Simulation summary

formula & symmetry & case & functional & result \\
\hline
BaCaLaNbO$_{6}$ & Cm, #8 & - & SevenNet-0+D3(BJ) (machine-learned potential) & mixing enthalpy with respect to C2/m Ba$_{2}$LaNbO$_{6}$ and C2/m Ca$_{2}$LaNbO$_{6}$ 17.64 meV atom⁻¹ \\
RuRhNiAl3 & P4mm & Pb substituting for Al (next to 6 Al, 4 Ni and 4 Ru), 8.33% Pb & WC & electronic DOS in a window of about ±0.4 eV centered on the Fermi energy 0.335 states/eV per atom \\